TiSi2 (Fddd), dissolved W, rich limits set by the pure elements or spontaneous vacancies, ignoring other compounds by PBEsol on r2SCAN geometries (remark: not checked against measurements) => Ti-rich equilibrium activation enthalpy of interstitial diffusion, with its most stable site as the zero of energy 4.15 eV, Si-rich equilibrium activation enthalpy of interstitial diffusion, with its most stable site as the zero of energy 6.16 eV
nickel monosilicide (Pnma), iron impurity atoms dissolved, rich limits from the elemental reference phases or the onset of spontaneous vacancy formation, neglecting secondary compound phases by optB86b-vdW on r2SCAN geometries (remark: not checked against measurements) => Ni-rich equilibrium activation enthalpy of interstitial diffusion, with its most stable site as the zero of energy 3.22 eV, Si-rich equilibrium activation enthalpy of interstitial diffusion, with its most stable site as the zero of energy 4.20 eV